Calculated properties

At the r²SCAN level, Zn substituting for In in tetragonal Zr6InAl intermetallic (space group P4/mmm, #123) (1/4 substitution) shows a substitution energy of 0.6 eV. According to PET-MAD-S 1.6 (machine-learned potential), In substituting for Al (5-fold site) in tetragonal BaAl4 intermetallic (space group I4/mmm, #139) (-1.5% (001) epitaxial strain, dopant fraction 1/20) has a substitution energy of -0.1 eV. According to r²SCAN, Ti substituting for Zr (site 3 of 4) in HfZr4CN4 (space group I4mm) (1 in 20) has a substitution energy of 0.4 eV. According to r2SCAN+D3(BJ), Sb substituting for Se (next to 1 Hf and 2 Sn) in triclinic hafnium zirconium tin selenide Hf2ZrSn2Se10 (space group P-1, #2) (1/20 substitution) has a substitution energy of 1.5 eV. At the HSE level, In substituting for Pb in zero-dimensional perovskite Cs4PbBr6 (space group R-3c) (1 in 4) shows a substitution energy of 1.0 eV. According to MACE-MPA-0 (machine-learned potential), Sr substituting for Ba in rhombohedral Ba2BiTaO6 (1/8 substitution) has a substitution energy of 0.1 eV. At the PET-OMat-S (machine-learned potential) level, Au substituting for Cr in A15 Cr3Ge (1/24 substitution) shows a substitution energy of 2.5 eV. At the HSE level, Ru substituting for Cu in triclinic CuWO4 (space group P-1) (1 in 4) (remark: not the ground state; doubtful: the cell isn't fully relaxed) shows a substitution energy of 0.8 eV. At the r²SCAN level, Al substituting for Ga (8-fold site) in Y2Pt4NiGa3 (space group C222) (1 in 9) shows a substitution energy of -0.4 eV. At the GGA-PBEsol level, Sr substituting for Ba in hexagonal barium copper phosphide Ba2Cu6P3 (space group P-62m, #189) (1/6 substitution) shows a substitution energy of 0.1 eV. According to r²SCAN, Pd substituting for Rh in V6RhPt (space group Pm-3) (1 in 4) has a substitution energy of 0.9 eV. According to r2SCAN+D3(BJ), S substituting for Se in rhombohedral Sb2Se2Te (space group R-3m, #166) (1/14 substitution) has a substitution energy of 0.0 eV. According to r2SCAN+D3(BJ), Ge substituting for Al in tetragonal CaGa3Al intermetallic (space group I4mm, #107) (1/9 substitution) has a substitution energy of 0.1 eV. At the HSE level, Cd substituting for Ag in tetragonal palladium silver phosphide Pd5AgP (space group P4/mmm, #123) (1/4 substitution) shows a substitution energy of -1.3 eV. According to GGA-PBEsol, W substituting for vanadium in tetragonal Nb6VPd intermetallic (space group I4/mmm, #139) (1/4 substitution) has a substitution energy of -0.1 eV. According to MACE-MPA-0 (machine-learned potential), Sb substituting for Pt in hexagonal platinum boride Pt2B (space group P6_3/mmc, #194) (1/16 substitution) has a substitution energy of 1.1 eV. According to GGA-PBEsol, Ga substituting for Si (site 9 of 10) in Sn3GeSi10 (space group Cm) (1 in 50) has a substitution energy of -0.1 eV. At the r2SCAN+D3(BJ)-ATM+SOC level, Sb substituting for Te in monoclinic AuCuTeSe3 (space group P2_1/m, #11) (1/4 substitution) (remark: doubtful: it includes the strain energy of another functional's geometry) shows a substitution energy of 0.6 eV. According to MS-B86bl, Sc substituting for Mg (site 2 of 2) in clinopyroxene MgGeO3 (1/8 substitution) (remark: doubtful: it includes the strain energy of another functional's geometry) has a substitution energy of -0.4 eV. At the r²SCAN level, Ag substituting for Sn in LiNbO3-type ZnSnO3 (space group R3c) (1 in 8) shows a substitution energy of 7.0 eV. At the HSE level, Cu substituting for Ru in hexagonal Ru3Ir intermetallic (space group P6_3/mmc, #194) (1/18 substitution) shows a substitution energy of 1.1 eV. According to PET-OMAD-S (machine-learned potential), Li substituting for Ca in orthorhombic Ca2MgCu3Sn4 intermetallic (space group C222, #21) (1/6 substitution) has a substitution energy of 1.6 eV. At the HSE level, Si substituting for Al (site 2 of 3) in tetragonal La2PtCu3Al4 intermetallic (space group P-4m2, #115) (1/16 substitution) (remark: doubtful: it includes the strain energy of another functional's geometry) shows a substitution energy of -0.2 eV. At the HSE level, Ta substituting for Hf in tetragonal HfZr2Cu intermetallic (space group P4/mmm, #123) (1/8 substitution) shows a substitution energy of 0.3 eV.